[HSE06] TlInSe2 in I4/mcm: calculated smallest direct gap = 0.829 eV; vs measured: smallest direct gap 1.36 eV (TlSe type, single crystal, forbidden direct transition, extrapolated to zero pressure, optical absorption)